compound; symmetry; theory; remark; result
Σ33 (441)[1-10] symmetric tilt grain boundary in fcc Cu; -; DFT-r2SCAN; "a lower structure may exist; may depend on the cell's size"; nearest-neighbor Cu-Cu distance (shortest) 2.38 Å
hexagonal CuI (cuprous iodide); P6₃mc, hexagonal; rev-vdW-DF2; -; "nearest-neighbor Cu-Cu distance 2.743 Å; shortest copper-iodine distance 2.599 Å"